First-principles data

| Compound | Space group | System | Method | E_surf [J/m²] |
|---|---|---|---|---|
| Cu3Au-type ZnPt3 | - | (111) facet, 8.9 Å thick | PET-OMat-S (machine-learned potential) | 1.33 |
| AlCuTe2 | R-3m, No. 166 | (11-20) facet, 5.9 Å thick | SevenNet-l3i5 (machine-learned potential) | 0.51 |